{"formula": "MoSSe", "case": "sheet, +1% uniaxial strain in its plane, at right angles to a shortest lattice vector", "xc": "Stillinger-Weber (force field)", "strain energy [meV per atom]": 0.887, "in-plane uniaxial stress (+ tensile, − compressive) [N/m]": 0.951}
{"formula": "TiAl3C3", "sg": "P6_3/mmc, No. 194", "case": "(0001) biaxial strain, ε = +2%", "xc": "MACE-MPA-0 (machine-learned potential)", "strain energy [meV per atom]": 12.39, "direction-averaged in-plane stress σ_ip (positive for tension) [GPa]": 8.533}
{"formula": "TaNbO5", "sg": "Pmm2", "case": "+3.6% shear strain between [010] and [100]", "xc": "PBEsol", "strain energy [meV per atom]": 1.126, "shear stress σ_s [GPa]": 0.722}
{"formula": "NaLi2Sc3N3Cl3", "sg": "Cm, No. 8", "case": "(010) in-plane biaxial strain of +2.4%, no out-of-plane cell relaxation", "xc": "PBEsol", "strain energy [meV per atom]": 7.348, "direction-averaged in-plane stress σ_ip (positive for tension) [GPa]": 3.137}
{"formula": "RuNi3Ge4", "sg": "Pm, No. 6", "case": "+3.6% uniaxial strain parallel to [001]", "xc": "SevenNet-0 (machine-learned potential)", "remark": "doubtful: it relaxed to a cell whose proportions differ from the given one's by over 8%", "strain energy [meV per atom]": 1.953, "uniaxial stress (tension positive) [GPa]": 1.428}
{"formula": "Cr7MoN8", "sg": "Cm, No. 8", "case": "(001) biaxial strain, ε = +1.5%", "xc": "MACE-MPA-0 (machine-learned potential)", "strain energy [meV per atom]": 3.656, "direction-averaged in-plane stress σ_ip (positive for tension) [GPa]": 4.678}
{"formula": "ordered Mg0.5Zn0.5O", "sg": "Cm, No. 8", "case": "-1.5% uniaxial strain parallel to [100]", "xc": "rigid-ion Morse (force field)", "strain energy [meV per atom]": 0.655, "uniaxial stress (tension positive) [GPa]": -1.145}
{"formula": "Ge2Sb2Te5", "sg": "Cm, No. 8", "case": "(001) in-plane biaxial strain of +2%, no out-of-plane cell relaxation", "xc": "PBE", "remark": "doubtful", "strain energy [meV per atom]": 6.120}